Formula & Case & Theory & Remark & Scatter (1σ) of the core-level Ga 2p binding-energy shift (over 15 sites where that is Ga) [eV] & Scatter (1σ) of the core-level In 3d binding-energy shift (over 10 sites where that is In) [eV] \\
\hline
amorphous InGaZnO4 of low density (4.75 g/cm³) & nearest metal to an H on metal at interstitial H (charge -1) & LAK ΔSCF on r²SCAN geometries & not checked against measurements; a learned potential made the glass; some sites aren't minima in HSE06; some sites include a lasting rearrangement of the glass; most sites probably have a lower form & 0.20 & 0.36 \\